With DFT-PBEsol, we obtain for the (11-20) surface of AsCdIZn (space group No. 160) (slab thickness = 8.9 Å) a ⟨dNN⟩ of 2.489 Å, a geometric slab thickness excluding atomic radii of 7.693 Å and a shortest interatomic distance d_min of 2.326 Å.

With DFT-PBEsol, we obtain for the (110) surface of C2NbTa (space group No. 123) (slab thickness = 4.4 Å) a ⟨dNN⟩ of 2.135 Å, a geometric slab thickness excluding atomic radii of 2.291 Å and a shortest interatomic distance d_min of 2.118 Å.